First-principles data

## Al₅As₇GaIn (R3m, #160)
HSE06 hybrid DFT results
crystallographic density D_x: 4.226 g cm⁻³
mean nearest-neighbour distance: 2.468 Å
a: 4.060 Å
c-axis lattice parameter: 69.69 Å
average As-site bond length (4 nearest neighbors): 2.488 Å

## GaIn₃P₂Sb₂ (Amm2, #38)
r2SCAN meta-GGA results
crystallographic density D_x: 5.202 g cm⁻³
mean nearest-neighbour distance: 2.574 Å
a: 4.337 Å
b-axis length: 8.614 Å
c-axis lattice parameter: 12.30 Å
average In-site bond length (4 nearest neighbors): 2.687 Å

## C₆H₂I₂N₂O (P2₁2₁2₁, #19)
r2SCAN+D3(BJ) results
crystallographic density D_x: 2.953 g cm⁻³
mean nearest-neighbour distance: 1.374 Å
average distance from the I site to the atoms in its nearest-neighbour shell: 2.076 Å

## Co₄HfIn₄Pt₄Zr₃ (P-43m, #215)
r2SCAN meta-GGA results
crystallographic density D_x: 11.78 g cm⁻³
mean nearest-neighbour distance: 2.795 Å
a: 6.477 Å
average Pt-site bond length (8 nearest neighbors): 2.805 Å